| Crystal | Space group | Method | Remark | Result |
|---|---|---|---|---|
| GaAl2Zn3Co6 | Cmmm, #65 | DFT-HSE06 | - | E_form -0.02 eV per atom |
| Ga2MnS4 | P-3m1, #164 | PBEsol+DMFT | not the ground state | largest paramagnetic-state d-shell local moment at long times 4.526 Bohr magnetons; maximum instantaneous local moment of a d shell 4.568 Bohr magnetons |
| Rb3KI4 | Cmmm, #65 | DFT-r2SCAN | - | B_0 11 GPa |
| NbNi2Al5 | I4/mmm | MACE-MPA-0 (machine-learned potential) | - | E_form -0.52 eV per atom |